Computed values

When monoclinic ZrO2, space group P21/c, doped with beryllium (3.12% of cation sites) and containing 1.56% compensating oxygen vacancies (fully relaxed Zr31BeO63 supercell, one special quasi-random structure) is calculated with r2SCAN+rVV10, the mean Bader charge of Be is 1.76 e, the mean Bader charge of Zr is 2.68 e and the mean Bader charge of O is -1.35 e.
We ran CCSD(T)//ωB97X-D3(BJ) on gaseous AlMe(NEt2) (name: (diethylamido)(methyl)aluminium) (remark: not checked against measurements) and found that its vertical ionization energy is 7.03 eV, its adiabatic ionization energy is 5.78 eV, its vertical electron affinity is 0.75 eV, its adiabatic electron affinity is 1.10 eV and its anion vertical detachment energy is 1.34 eV.
When Ni2ScAl intermetallic (Fm-3m) ((110) surface orientation, [1-10] transport direction, no grain boundaries, purely diffuse surface scattering) is calculated with r2SCAN + a Boltzmann size-effect model (remark: not checked against measurements; its bulk resistivity comes from a calculation that missed its lab check), the square-wire resistivity at 295 K (5 nm wide) is 35.1 μΩ cm, the square-wire resistivity at 295 K (10 nm wide) is 23.7 μΩ cm and the square-wire resistivity at 295 K (20 nm wide) is 18.2 μΩ cm.
We ran r2SCAN+rVV10 on the band of the scissor of NH2 bonded to Ga (the 4th highest in wavenumber of 4 such; 3 modes per cell) on GaN(0001) with 0.75 ML NH2 and 0.25 ML NH3 on the top-layer Ga atoms (in-plane cell area of 1.0 nm²) (remark: the slab has an unscreened polarization field) and found that its harmonic wavenumber of the band's lowest mode is 1512 cm-1, its harmonic wavenumber of the band's highest mode is 1522 cm-1, its harmonic wavenumber (as seen by a field normal to the surface) is 1512 cm-1 and its harmonic wavenumber (as seen by a field parallel to the surface) is 1522 cm-1.